Computed values

Q: What does harmonic transition-state theory on rev-vdW-DF2 give for CH<sub>3</sub>CH<sub>2</sub>CH<sub>2</sub>CH<sub>2</sub>* → CH<sub>3</sub>CH<sub>2</sub>CHCH<sub>2</sub>* + H* on Ir(100) (remark: this method missed its lab check on barriers)?
A: The log10(k<sub>f</sub>/s⁻¹) at 200 °C is 11.0, the log10(k<sub>f</sub>/s⁻¹) at 300 °C is 11.4, the log10(k<sub>f</sub>/s⁻¹) at 400 °C is 11.6 and the log10 of the reverse rate constant in s⁻¹ at 300 °C, per site at unit coverages is 5.4.

Q: What does HISS give for V_Al near the Si<sub>3</sub>N<sub>4</sub>/Al<sub>0.25</sub>Ga<sub>0.75</sub>N interface on the polar faces of Al<sub>0.25</sub>Ga<sub>0.75</sub>N (1.4 Å into the Al0.25Ga0.75N from interface 2, the N face, (000-1), of Al0.25Ga0.75N against Si3N4, at a site bonded to 4 N) (remark: one site in one model; includes a wider rearrangement of the stack; the same calculation in HSE06 missed its lab check)?
A: The U_eff (q = +2) is -0.26 eV.

Task: estimate the r2SCAN result for an O atom (bonded to 2 In and 2 Zn; to 4 Zn without the defect; 1.55 Å from the defect) at an O vacancy with one H 4.2 Å away (charge +1; as H on metal; the missing O was bonded to 3 In and 1 Zn; the metals nearest to the vacant site are In at 2.0 Å, In at 2.3 Å, In at 2.5 Å, Zn at 2.6 Å and Zn at 2.6 Å) in amorphous ternary oxide containing indium and zinc in a mole ratio of 1 to 1 (remark: such values missed their lab check; a learned potential made the glass).
Answer: ¹⁷O quadrupole coupling constant (C_Q) -1.91 MHz and asymmetry parameter η of the electric field gradient tensor 0.34

Q: What does HISS give for one absorbed water molecule (undissociated or split into a hydroxyl pair) in an amorphous oxide with cation ratio In:Ga:Zn = 2:1:2 (at a site beside a void where it rests at charge 0 as two hydroxyls, with O bonded to Ga at 1.85 Å, Zn at 1.97 Å, and O bonded to Zn at 2.01 Å, In at 2.13 Å) (remark: a learned potential made the glass; not checked against measurements, and a related check on crystals missed; one site in one model)?
A: The energy of the hydroxyl pair with respect to the undissociated molecule is -0.38 eV.

Task: estimate the ωB97M-V with measured sublimation enthalpies and rev-vdW-DF2's formation energy of the solid result for the reaction 3 Rh(acac)3(g) + 4/3 Si3H8(g) → Rh3Si4(s) + 9 CH3CCH(g) + 9 CH2CO(g) + 5/6 H2(g) + 9 H2O(g) (acac: acetylacetonate) (remark: this method missed its lab check).
Answer: ΔH_298K for the reaction 17.36 eV

Task: estimate the LDA result for La+W co-substituted ZrO<sub>2</sub> with the tetragonal P42/nmc structure (cation-site fractions: 6.25% La, 3.12% W) (stress-free, one quasi-random Zr29La2WO64 cell) (remark: the same calculation in r2SCAN+rVV10 missed its lab check).
Answer: E − E_Pca2_1 -21.1 meV per formula unit

Q: What does PBEsol + harmonic transition-state theory on rescaled r²SCAN geometries and vibrations give for an extra O atom in amorphous Ta50C25N25 (mean over cells, no tunneling) (remark: not checked against measurements; a saddle's energy may be too low, if the glass itself settled; a most stable site has a host atom moved to another place, and a lower one may have been missed; mostly host atoms move at a saddle, so the prefactor is poor; for H in metallic glasses such barriers are mostly above the measured ones; a learned potential made the glass; may be off by several orders of magnitude)?
A: The diffusion coefficient at 25 °C as log₁₀(D/(m²/s)) is -50.6, the diffusion coefficient at 100 °C as log₁₀(D/(m²/s)) is -41.8 and the diffusion coefficient at 400 °C as log₁₀(D/(m²/s)) is -26.1.

Task: estimate the transition-state theory on r²SCAN+rVV10 result for a single Ni adatom at a B step (with a triangular microfacet) of Au(111) (remark: this method missed its lab check on barriers; the adatom is metastable, as it's lower once it enters or rearranges the surface; the prefactor is assumed, and may be tenfold off; only a scale, as the barrier is under 3 kT).
Answer: step-edge exchange rate per path for adatom descent at 250 °C 1.5e+11 s⁻¹ and step-edge exchange rate per path for adatom descent at 400 °C 2.5e+11 s⁻¹

Task: estimate the r²SCAN on HSE06 geometries result for the Ga<sub>Hf</sub>-V<sub>O</sub> associate in ordered Hf<sub>0.5</sub>Zr<sub>0.5</sub>O<sub>2</sub> (space group No. 7) (polar orthorhombic phase, Hf and Zr in alternate (001) planes, charge 0, spin 1/2, on the O site with 2 Hf and 1 Zr at a mean 2.11 Å, about C1 symmetry, nucleus: O with 1 Hf at 2.03 Å and 2 Zr at 2.04 to 2.13 Å, 2.75 Å from the atom with the most spin) (remark: this charge is never the stable one).
Answer: C<sub>Q</sub>(¹⁷O) -1.13 MHz and ∫(ρ↑ − ρ↓) dV over the atom's Voronoi cell 0.042 electrons

Q: What does rev-vdW-DF2 give for B occupying a subsurface interstitial site under the tetragonal MoSi<sub>2</sub>(110) surface with mixed Mo/Si termination (1.9 B atoms/nm², most stable site up to 2.15 Å deep) (remark: this method missed its lab check on pure metals; metastable, as a structure with a displaced host atom lies lower)?
A: The E<sub>abs</sub>(B) vs. BH<sub>3</sub>(g) − 3/2 H<sub>2</sub>(g) (exothermic if < 0) is -0.37 eV and the energy referenced to boron adsorbed on the surface is -0.02 eV.

Task: estimate the r2SCAN result for an N vacancy near the interface of SiO2 on Si3N4 (model 2) (2.2 Å into the amorphous Si3N4 from interface 2, at a site bonded to 3 Si) (remark: one site in one model; not converged with the cell's size; the same calculation in HSE06 missed its lab check).
Answer: U_eff (q = +2) -1.94 eV and U_eff (q = +1) 2.51 eV

Q: What does harmonic transition-state theory on optB88-vdW//rev-vdW-DF2 give for the reaction TiCpCl3* → TiCl3* + (Cp)* on Si/Ti-terminated C54-TiSi2(131) (axes a < b < c) (remark: the same calculation in rev-vdW-DF2 missed its lab check on barriers; it probably has a faster way to split; DFT didn't follow the whole path)?
A: The log10(k<sub>f</sub>/s⁻¹) at 200 °C is 1.8, the log10(k<sub>f</sub>/s⁻¹) at 300 °C is 3.7, the log10(k<sub>f</sub>/s⁻¹) at 400 °C is 5.1, the log10 of the reverse rate constant in s⁻¹ at 300 °C, per site at unit coverages is -10.3 and the log10 of the fraction of gas-phase collisions with the surface that lead to reaction at 300 °C is 0.0.

Task: estimate the r2SCAN result for interstitial W in monoclinic HfO2 (space group P21/c) (charge +4) (remark: the ground state's spin is unsure).
Answer: mean Bader charge per atom for 4 O atoms lying 2.0 Å from the defect center -1.25 e, net atomic charge from Bader analysis for one O atom 2.1 Å from the center of the defect -1.25 e, net atomic charge from Bader analysis for one O atom 2.2 Å from the center of the defect -1.31 e, net atomic charge from Bader analysis for one O atom 2.3 Å from the center of the defect -1.33 e, net atomic charge from Bader analysis for one Hf atom 2.5 Å from the center of the defect 2.41 e and net atomic charge from Bader analysis for one Hf atom 2.9 Å from the center of the defect 2.63 e

Q: What does optB88-vdW//rev-vdW-DF2 give for the reaction Al(CH3)3* → Al(CH3)2* + CH3* on Al-terminated RuAl(100) precovered with 2.5 Me-amd per nm² (1.61 nm² cell, Me-amd: N,N'-dimethylacetamidinate) (remark: the same calculation in rev-vdW-DF2 missed its lab check on clean surfaces' barriers; the layer rearranges into a higher form than its reference, and a lower one may exist)?
A: The activation energy from the adsorbed reactant is 0.90 eV and the activation barrier for the back reaction starting from separately adsorbed products is 0.82 eV.

Q: What does rev-vdW-DF2 give for an ordered monolayer of the phosphonic acid C8H19O3P (R-PO(OH)2 → RPO3H* + ½ H2, R = octyl) on pristine Cu(110) (3.19 molecules per nm², 2 per cell) (remark: not checked against measurements; a thicker slab binds a little more weakly)?
A: The per-molecule reaction energy ΔE<sub>r</sub> (from the uncoated surface and gaseous reactant, ΔE<sub>r</sub> < 0 favorable) is -2.35 eV and the energy change per unit area on reaction of the gas with the uncoated surface (negative if energy is released) is -7.5 eV/nm².

Q: What does rev-vdW-DF2 give for adsorbed SiH<sub>4</sub> on tetragonal WSi<sub>2</sub>(112) (Si termination, Si precoverage 7.2 nm⁻²) (1.24 nm² cell) (remark: this method missed its lab check on clean surfaces)?
A: The surface binding energy of the adsorbate, E<sub>b</sub> (negative if bound) is -0.29 eV and the change in adsorbate binding energy from the clean surface (positive = weakened, negative = strengthened) is -0.06 eV.